Simulation summary

r2SCAN gives hydrogen interstitial (H_i) in a-In-Ga-Sn-O with In:Ga:Sn = 4:1:1 (remark: a learned potential made the glass; not checked against measurements; leaves out levels buried in the valence band; some of its traps are shallow in r2SCAN, and may ionise in a larger cell) a standard deviation over sites of the filled Kohn-Sham defect level (charge -1, as a hydroxyl beside two trapped electrons) of 0.39 eV. DD-PBE0 predicts that H interstitial in amorphous In-W-O (In:W = 5:1) (remark: a learned potential made the glass; not checked against measurements; leaves out levels buried in the valence band) has a standard deviation over sites of the filled Kohn-Sham defect level (charge -1, as a hydroxyl beside two trapped electrons) of 0.24 eV.